Simulation summary

## delta-NbNi$_3$, ε_[010] = +2%, uniaxial
HSE06 results
minimum optical phonon frequency ω$_{min}$ at the Γ point (imaginary modes negative): 138.2 cm^-1

## Ge5S4Se (R-3m)
PET-OMAD-S (machine-learned potential) results
minimum optical phonon frequency ω$_{min}$ at the Γ point (imaginary modes negative): -86.70 cm^-1

## V3Mo3Sb2 (R32)
PET-OMat-S (machine-learned potential) results
minimum optical phonon frequency ω$_{min}$ at the Γ point (imaginary modes negative): 116.5 cm^-1

## Cu$_2$InGaS$_4$ (I$\bar{4}$, tetragonal), ε_[110] = +0.75%, uniaxial
r2SCAN results
minimum optical phonon frequency ω$_{min}$ at the Γ point (imaginary modes negative): 75.29 cm^-1

## VCuNi (P$\bar{6}$m2, hexagonal)
PET-OMat-S (machine-learned potential) results
minimum optical phonon frequency ω$_{min}$ at the Γ point (imaginary modes negative): -130.8 cm^-1

## Hf$_4$N (Pm$\bar{3}$m, cubic), ε_[001] = -2.25%, uniaxial
r2SCAN results
minimum optical phonon frequency ω$_{min}$ at the Γ point (imaginary modes negative): 105.9 cm^-1

## NbTiWSi6 (P2)
PBEsol results
minimum optical phonon frequency ω$_{min}$ at the Γ point (imaginary modes negative): 138.5 cm^-1
λ$_{ep}$: 0.356
average distance an electron travels between collisions at 300 K: 7.822 nm

## Tl2ZrCl4IBr (Cm), +1.5% biaxial strain in the (001) plane
PBEsol results
minimum optical phonon frequency ω$_{min}$ at the Γ point (imaginary modes negative): 14.80 cm^-1
orientationally averaged electronic relative permittivity ε$_r$,∞: 4.485
directionally averaged long-wavelength refractive index: 2.118